DFT results

We ran r2SCAN+U on Cu3Fe2(SeO3)6 [P2_1/c, monoclinic] and found that its ΔH_f is -1.03 eV per atom.
When RbVOCl4 [C2] is calculated with r2SCAN+rVV10 shifted to the HSE06 gap, the refractive index n_b at 589 nm is 1.90, the refractive index (589 nm, 31° from c) is 2.14 and the refractive index at 589 nm in a direction 11° from the a axis is 2.25.